Calculated properties

Calculations on LaYAl4 [F-43m] with DFT-r2SCAN yield a share of the positive part of the expansion at 300 K that modes with a negative Grüneisen parameter cancel, by r2SCAN of 0.00 % and a mean linear thermal expansion at 300 K in the full quasi-harmonic approximation by r2SCAN of 12.0 10⁻⁶/K. With DFT-r2SCAN, we obtain for trigonal Lu3Sb2S [No. 164] a density of 8.87 g/cm³, an energy above competing phases of 45 meV/atom, a cohesive energy of 4.96 eV/atom and a states at Fermi level of 0.24 per eV per atom. Calculations on monoclinic RuBa2TlO6 [No. 12] with DFT-r2SCAN yield a density of 7.73 g/cm³, an energy above competing phases of -15 meV/atom and a cohesive energy of 4.85 eV/atom. Calculations on hexagonal GaPt2Sb [No. 187] with r2SCAN+rVV10, from the optical spectrum yield a plasma energy of the free electrons of 7.03 eV. With derived from displacements and Berry phases for the dielectric response (r2SCAN+U), we obtain for calcite-type VBO3 [No. 167] a lowest polar vibration of 249 cm⁻¹. With r2SCAN, intrinsic part, bands filled at 300 K, we obtain for orthorhombic GaNiLu [No. 62] a spin Hall conductivity in r2SCAN with the spin along its own flow of 24 ħ/e S/cm and a spin Hall conductivity in r2SCAN of 219 ħ/e S/cm. Calculations on the (02-21) surface of MgZr3Co8 [R3m] with DFT-r2SCAN yield a surface energy of 2.35 J/m². With r2SCAN with independent particles and HSE06's gap, at long wavelengths, we obtain for cubic perovskite MgKH3 a long-wave birefringence by independent particles of 0.000 and a long-wave refractive index by independent particles of 1.77. With r2SCAN+rVV10, we obtain for the (031) surface of Ca2LaIr [Pnma] a surface energy of 0.69 J/m². With r2SCAN+rVV10 with independent particles and HSE06's gap, at long wavelengths, we obtain for orthorhombic InZn2AgSe4 [No. 31] (gap: HSE06, wavelength: 1550, thickness: 500) a long-wave refractive index by independent particles of 2.57 and a long-wave birefringence by independent particles of 0.034. Calculations on Ca3GaAs3 [Pnma] with an optimally tuned hybrid (PBE-based) yield a tuned share of exact exchange at short range of 30.0 % and a spread of the Wannier function that it's tuned on of 3.20 Å². With r2SCAN+rVV10, from the optical spectrum, we obtain for tetragonal NiNb4Ge [No. 124] a plasma energy of the free electrons of 2.55 eV.